crystal	system	theory	remark	energy of removal at the most favourable site found, using surface ligands where any are needed [eV]
Ru(0001) + 11.9 S/nm² (adsorbed on the bare surface)	removal of one surface atom as Ru(g), 0.76 nm² slab cell	RPBE//r2SCAN+rVV10	not checked against measurements; a rebuilt layer, which a real surface needn't reach; an upper bound	6.48
Al(110) + 4.4 S/nm² (adsorbed on the bare surface)	removal of one surface atom as Al(g), 0.90 nm² slab cell	rev-vdW-DF2//r2SCAN+rVV10	not checked against measurements; a rebuilt layer, which a real surface needn't reach; an upper bound	3.05
H-terminated Si(100)-(2×1), one H per dimer atom, after substituting Cl for 6.8 H per nm²	removal of one surface atom as SiCl(g), 1.18 nm² slab cell	r2SCAN+rVV10	not checked against measurements; an upper bound	6.22
Ni(111) + 1.6 S/nm² (adsorbed on the bare surface)	removal of one surface atom as Ni(g), 0.62 nm² slab cell	r2SCAN+rVV10	not checked against measurements; an upper bound; its electronic state is in doubt	5.87
1L-MoS2 after adsorption of 2.9 H/nm²	removal of one surface atom as H2S(g), 1.40 nm² slab cell	r2SCAN+rVV10	not checked against measurements; an upper bound	-2.35
rearranged, initially bare monoclinic HfO2(001) surface at an adsorbed HF coverage of 2.8 nm⁻²	removal of one surface atom as H2O(g), 1.05 nm² slab cell	HSE06//r2SCAN+rVV10	not checked against measurements; a rebuilt layer, which a real surface needn't reach; an upper bound	1.93
reconstructed, initially bare β-Ga2O3(010) surface with 15.3 HF/nm² adsorbed	removal of one surface atom as GaF3(g), 1.37 nm² slab cell	rev-vdW-DF2//r2SCAN+rVV10	not checked against measurements; a rebuilt layer, which a real surface needn't reach; an upper bound	2.36
initially bare Cu(111), after adsorbing 13.7 Br per nm²	removal of one surface atom as CuBr2(g), 0.66 nm² cell	RPBE//r2SCAN+rVV10	not checked against measurements; a rebuilt layer, which a real surface needn't reach; an upper bound	1.10
initially bare amorphous Al2O3, after adsorbing 14.4 HCl per nm²	removal of one surface atom as AlCl3(g), 1.11 nm² cell	RPBE//r2SCAN+rVV10	not checked against measurements; a rebuilt layer, which a real surface needn't reach; an upper bound; one patch of a glass that a learned potential made	0.60
initially clean, siloxane-terminated α-quartz SiO2(0001) surface after adsorption of 3.5 HF molecules per nm²	removal of one surface atom as H2O(g), 1.44 nm² slab cell	HSE06//r2SCAN+rVV10	not checked against measurements; a rebuilt layer, which a real surface needn't reach; an upper bound	1.38
initially bare (10-10) surface of GaN after replacing 3.0 N per nm² with 3 Cl each	removal of one surface atom as GaCl3(g), 0.99 nm² slab cell	RPBE//r2SCAN+rVV10	not checked against measurements; a rebuilt layer, which a real surface needn't reach; an upper bound	1.40
initially bare (100) surface of MgO after replacing 2.8 O per nm² with 2 Br each	removal of one surface atom as MgBr2(g), 1.41 nm² slab cell	r2SCAN+rVV10	not checked against measurements; a rebuilt layer, which a real surface needn't reach; an upper bound	2.67
initially clean TiN(100) with 11.2 nm⁻² N exchanged for O	removal of one surface atom as NO(g), 0.71 nm² slab cell	r2SCAN+rVV10	not checked against measurements; an upper bound; the slab may be too thin	10.15
initially bare Ir(111), after adsorbing 7.9 S per nm²	removal of one surface atom as Ir(g), 0.76 nm² cell	RPBE//r2SCAN+rVV10	not checked against measurements; an upper bound	7.20
initially bare bixbyite In2O3(111), after replacing 6.8 O per nm² by 2 Br each	removal of one surface atom as InBr3(g), 1.78 nm² cell	rev-vdW-DF2//r2SCAN+rVV10	not checked against measurements; a rebuilt layer, which a real surface needn't reach; an upper bound	0.93
H-terminated Si0.5Ge0.5(100)-(2×1) (one H per dimer atom) after adsorption of 13.1 O atoms/nm²	removal of one surface atom as SiO(g), 1.23 nm² slab cell	HSE06//r2SCAN+rVV10	not checked against measurements; a rebuilt layer, which a real surface needn't reach; an upper bound; one random arrangement of the alloy	5.40